First-principles data

formula	space group	system	method	remark	result
La2Te4O11	C2/c, monoclinic	electrons as charge carriers	r2SCAN + SOC	-	maximum power factor divided by relaxation time at 600 K 12 ×10¹⁰ W/(m K² s)
rutile titanium dioxide	-	B_i defect	HSE	-	free-to-bound emission linewidth at 300 K (hole capture in charge state +2) 0.70 eV
Gd0.375Y0.625AlO3	Pnma	random alloy	r²SCAN	-	net spin magnetic moment per atom 0.00 μ_B/atom
magnesium selenate	Cmcm, orthorhombic	Cr_Mg defect	r2SCAN with HSE06 band edges	further charges may be stable	trap depth Ec − Et (2-/4-) 0.28 eV